At the LDA level, cation-initiated AlGa3As4 on germanium strained by −1% (remark: positive if it keeps its carrier in the second material) shows an offset between the conduction band minima of -0.0647 eV.